DFT results

| Compound | Space group | Theory | Volume [Å^3/atom] |
|---|---|---|---|
| Ti2ZnB2 | Cmmm | DFT-PBEsol | 10.9 |